DFT results

When a Si dangling bond (backed by three O) near the interface of SiO2 on Si(001) (model 2) (2.6 Å into the amorphous SiO2 from interface 1, total charge 0, reaction: Si• + H2 → Si-H + H) is calculated with LC-ωPBE + transition-state theory with a kT/h prefactor (remark: one path at one site in one model; the reactants have a lower arrangement; the same calculation in HSE06 missed its lab check), the base-10 logarithm of the zero-point-corrected forward rate in s⁻¹ at 125 °C is 8.2 and the base-10 logarithm of the zero-point-corrected forward rate in s⁻¹ at 400 °C is 10.4. When an O vacancy holding one H (charge 0; as H on metal; the missing O was bonded to 1 In, 1 Ga and 1 Zn; nearest metals Ga at 1.7 Å, Zn at 1.9 Å, Zn at 2.9 Å, In at 3.1 Å and In at 3.6 Å) in underdense amorphous InGaZnO<sub>4</sub> of density 5.24 g/cm³ is calculated with r²SCAN (remark: not checked against measurements; a learned potential made the glass; it may ionize in a larger cell), the rms EPR linewidth ΔB<sub>rms</sub> (whole pattern, In, Ga and H hyperfine structure) is 448.7 mT, the overall ESR hyperfine broadening from In, Ga and H nuclei (standard deviation σ, single dominant nucleus excluded) is 54.0 mT and the spin PR (fraction of the ~170-atom supercell) is 0.048. We ran ωB97M-V//ωB97X-D3(BJ) on the gas-phase ion-pair formation e⁻ + MgCp(SMe) → MgCp⁺ + SMe⁻ + e⁻ (remark: not checked against measurements) and found that its 0 K thermochemical threshold energy is 7.98 eV. When the O<sub>i</sub>-C<sub>i</sub> associate in 4H-silicon carbide (4H polytype, charge 0, on the C site with 4 Si at 1.88 to 1.90 Å, atom: C with 2 C at 1.52 to 1.53 Å and 2 Si at 1.72 to 2.01 Å, part of the defect) is calculated with r2SCAN ΔSCF (remark: such values missed their lab check), the C 1s XPS chemical shift vs. the mean of all carbon sites in the defect-free crystal is -0.39 eV, the initial-state component of the C 1s XPS chemical shift, referenced to the mean of all carbon sites in the defect-free crystal is -0.33 eV and the final-state term of the C 1s CLS (referenced to the mean of all C sites in the defect-free bulk) is -0.06 eV. When an O atom (bonded to 2 In and 1 Zn; 3.16 Å from the defect) at an O vacancy holding one H (charge -1; as H on metal; the missing O was bonded to 1 In, 1 Ga and 2 Zn; nearest metals Zn at 2.0 Å, In at 2.1 Å, Zn at 2.3 Å, Ga at 2.4 Å and Zn at 2.9 Å) in amorphous 5:1:6 indium-gallium-zinc oxide is calculated with LAK on r2SCAN geometries (remark: such values missed their lab check; a learned potential made the glass; it may ionize in a larger cell; metals trap two of the electrons, and in HSE06 such forms are almost never as stable as charge +1), the nuclear quadrupole coupling constant C_Q of ¹⁷O is 3.78 MHz. When Br in place of one Si atom 4.2 Å below the Ru/Si-terminated CsCl-type RuSi(110) surface is calculated with RPBE on rescaled rev-vdW-DF2 geometries (remark: the same calculation in rev-vdW-DF2 missed its lab check on pure metals), the substitutional formation energy E<sub>f</sub> (μ_Br from gaseous HBr minus 1/2 H<sub>2</sub>, μ_Si from bulk solid Si) is 5.50 eV. We ran ωB97X-D3(BJ) on gaseous ZrOF2⁻ (doublet, anion of: difluorooxozirconium) and found that its zero-point vibrational energy (ZPVE) is 0.157 eV. When Ca and Zr co-doped wurtzite AlN (16.7% and 16.7% of cation sites, respectively) ((0001) thin film under +2% biaxial strain, one quasirandom Al<sub>32</sub>Ca<sub>8</sub>Zr<sub>8</sub>N<sub>48</sub> supercell) is calculated with r2SCAN+rVV10, the effective CN of N is 3.5 and the mean bond distance of N to its bonded neighbours is 1.964 Å. When SiFN(CH<sub>3</sub>)<sub>2</sub> on the silicon-terminated IrSi(011) surface, Miller index referred to axes b < a < c is calculated with r2SCAN+rVV10//rev-vdW-DF2 (remark: the same calculation in rev-vdW-DF2 missed its lab check), the ΔE<sub>form</sub> against gas-phase CH<sub>4</sub>, NH<sub>3</sub>, SiH<sub>4</sub>, HF and H<sub>2</sub> is -2.27 eV. When the initial uptake of tricarbonyl(trimethylenemethane)ruthenium after the inhibitor bis(dimethylamino)dimethylsilane (100 Pa; a full layer wherever it stays) on bare Ru(0001) versus amorphous Al2O3 with 7.2 OH per nm² (precursor at 10 Pa) is calculated with transition-state theory on r2SCAN+rVV10 (no better than guessing on published processes) (remark: this method missed its lab check on sticking probabilities; first steps on ideal surfaces, not a film's selectivity; one patch of a glass that a learned potential made; the limits are for a further step that takes 1 s or no time; the slab has a lower form; this approach missed its lab check on selectivity; uptake on Ru(0001) may be too high), the lower bound on the orders of magnitude by which uptake is faster on Ru(0001) than on Al<sub>2</sub>O<sub>3</sub> at 150 °C is 8.4 and the upper end of the range of log10(rate on Ru(0001) / rate on Al<sub>2</sub>O<sub>3</sub>) for uptake at 150 °C is 15.9. When an isolated neutral Ge–Ge atom pair (lowest-energy spin-unrestricted solution found) is calculated with scalar-relativistic r2SCAN, the excess of α over β electrons at an interatomic distance of 2 Å is 2. We ran HSE06 + transition-state theory with a kT/h prefactor on a N3≡Ga• dangling bond near the SiO<sub>2</sub>/GaN polar-face interfaces (0.7 Å into the GaN from interface 1, the Ga face, (0001), of GaN against SiO2, total charge 0, reaction: Ga• + H2 → Ga-H + H) (remark: one path at one site in one model; the released atom ends up bonded, not free; more than one step, with one saddle converged; not checked against measurements) and found that its log10 of the reverse-reaction rate per second with zero-point vibrational energy correction, 125 °C is 7.4 and its log10 of the reverse-reaction rate per second with zero-point vibrational energy correction, 400 °C is 9.9.